First-principles data

r2SCAN gives TiCoGa5 (P4/nmm, #129) an average volume per atom of 15.1 Å³ per atom. HSE06 predicts that NaYIn2Br6 (P21/c) has a computed minimum direct band gap of 3.91 eV. r2SCAN+rVV10 predicts that KMo2As2 (I4/mmm, #139) (without spin polarization) has an average volume per atom of 21.8 Å³ per atom. r2SCAN+rVV10 predicts that Mg2PtSi (P6_3/mmc, #194) has a density ρ of 6.74 g/cm3, an E_hull (compound itself excluded from the hull) of -17 meV atom⁻¹, a cohesive energy Ec of 4.29 eV per atom and an electronic DOS g(EF) of 0.20 per eV per atom. HSE06 gives rutile titanium(IV) oxide (P4_2/mnm, #136) a computed minimum direct band gap of 3.39 eV. In experiments on it, the smallest direct gap is 3.2 eV (rutile). r2SCAN+rVV10 predicts that CsCaP (P6_3/mmc, #194) has an enthalpy of formation of -0.75 eV per atom. r2SCAN+rVV10 predicts that Ac3In(111) surface (Pm-3m, #221) has a surface energy per unit area of 0.80 J/m². VASP (PBEsol) predicts that GaP–InP alloy (20% InP) doped with Be to 10^17.6 cm⁻³, grown at 720 °C, anion share 1 and a hydrogen partial pressure of 10^−1 bar, with a post-growth anneal at 550 °C (remark: in holes, at the solubility limit) has a log10 of the doping limit per cubic centimeter of 18.81. r2SCAN+rVV10 gives LiBaH3 (Pm-3m) a density ρ of 3.88 g/cm3, an E_hull (compound itself excluded from the hull) of -65 meV atom⁻¹ and a cohesive energy Ec of 2.82 eV per atom. In the lab, it shows a density of 3.756 g/cm³ (perovskite, X-ray powder diffraction). r2SCAN predicts that Na2MgSb4O12 (R-3, #148) has an average volume per atom of 12.3 Å³ per atom. PBE predicts that C15 LaRu2(111) surface has a vacuum work function of 2.43 eV. a learned potential, on slabs that it relaxed and DFT didn't predicts that Ca2CuAsF2 (P6_3/mmc, #194) has a Wulff-averaged surface energy from slabs optimized by a machine learning interatomic potential without DFT relaxation of 0.77 J/m², a Wulff area fraction of the main facet family from slabs relaxed with a machine-learning potential but not with DFT of 38 %, a Wulff shape flatness (MLIP-relaxed slabs, no DFT relaxation) of 1.14, an equilibrium crystal shape (ECS) elongation from MLFF-relaxed slabs without DFT relaxation of 1 and an ECS sphericity from MLFF-relaxed slabs without DFT relaxation of 0.93. r2SCAN predicts that DyRuSi (P4/nmm, #129) has an enthalpy of formation of -0.90 eV per atom. r2SCAN+rVV10 predicts that TlSc2InSe4 (R-3m, #166) (without spin polarization) has a density ρ of 5.89 g/cm3 and a cohesive energy Ec of 4.42 eV per atom. r2SCAN predicts that AgCuBeI4 (I-4, #82) has an average volume per atom of 31.5 Å³ per atom. r2SCAN predicts that Ba5Pd2H3 (C2/m, #12) has a computed band gap of 0.00 eV.